Calculated properties

When Al4Ga3As7 [R3m] is calculated with r²SCAN, the hole conductivity effective mass (directional harmonic mean) is 0.200 mₑ.
When MnNiP [P-62m] (+1.6% biaxial strain in the (0001) plane) is calculated with GGA-PBE, the D(E) averaged from about 0.2 eV below to about 0.2 eV above E$_F$ is 0.710 states/eV per atom, the spin polarization P close to the Fermi level is -58.85 %, the highest spin magnetic moment among all atomic sites is 2.360 Bohr magnetons, the E$_{strain}$ is 5.379 meV atom⁻¹ and the average in-plane stress (tensile positive) is 4.224 GPa.